Simulation summary

r²SCAN predicts that lanthanum yttrium oxide (LaYO$_3$) (P3m1, trigonal) (-1.5% isotropic strain within the (0001) plane) has a strain-induced change in total energy of 5.957 meV per atom and an average in-plane stress (tensile positive) of -4.170 GPa. PET-OMAD-S (machine-learned potential) gives B$_2$NP (I$\bar{4}$2d, tetragonal) (ε = +2% along [100], all other strain components zero) a strain-induced change in total energy of 4.855 meV per atom and a longitudinal stress in uniaxial tension (+) or compression (−) of 9.198 GPa.